niobium triselenide in Cmcm | rev-vdW-DF2 | magnetization M: 0.00 μB per atom
Cu<sub>2</sub>SiTe<sub>3</sub> in Cc | HSE06 | N<sub>v</sub>*K* for holes (HSE06): 1.3 | minimum effective mass of holes over all directions at the HSE06 level: 0.12 m0 | HSE06 hole effective mass along the heaviest direction: 0.79 m0 | min[E<sub>VB1</sub>(k) − E<sub>VB2</sub>(k)] for the top two valence bands near the VBM (HSE06): 0.09 eV | assured N<sub>v</sub>*K* for holes (HSE06): 1.3 | assured hole DOS mass m<sub>dh</sub> calculated with the HSE06 hybrid functional: 0.32 m0
NaTa<sub>3</sub>O<sub>8</sub> in Ibam | HSE06 | calculated energy band gap: 4.26 eV
CaPd<sub>2</sub>O<sub>4</sub> in I4<sub>1</sub>/a | r2SCAN | ρ<sub>calc</sub>: 6.20 g/cc | energy relative to competing phases: 90 meV atom⁻¹ | energy of cohesion: 4.41 eV per atom | DOS(E<sub>F</sub>): 0.52 per eV per atom
Hf<sub>5</sub>Ge<sub>3</sub> in P6<sub>3</sub>/mcm, (10-10) surface | r2SCAN | r2SCAN-calculated energy of nondissociative adsorption of CH<sub>4</sub>: -0.14 eV
ordered Mg<sub>0.75</sub>Zn<sub>0.25</sub>Te in P-43m, K interstitial | r2SCAN+rVV10 | intercalation voltage for one added K atom: -0.89 V | relaxation volume Ω<sub>rel</sub> of an interstitial potassium atom: 32.7 Å3
diiron nickel tetraoxide in P4<sub>1</sub>22, (001) surface, slab: large | the study of adsorption in HSE06 (starting from r2SCAN's structures) | HSE06 adsorption energy of OH: 0.027 eV
La<sub>6</sub>IrO<sub>12</sub> in R-3 | HSE06 | calculated energy band gap: 2.27 eV
BeGeP<sub>2</sub> in I-42d | DD-r2SCANH with spin-orbit coupling | smallest vertical gap relative to the band gap E<sub>g</sub>, both from DD-r2SCANH: 0.38 eV
Ti2VO4 in C2/c | r2SCAN+U | bulk elastic modulus: 173 GPa
ordered Ga<sub>0.25</sub>Al<sub>0.75</sub>P in P-43m | RPBE | DFT (RPBE) adsorption energy for H*: 0.42 eV
SrGe<sub>2</sub>P<sub>2</sub> in P4<sub>2</sub>mc, (100) surface | r2SCAN+rVV10 | ionization potential: 2.63 eV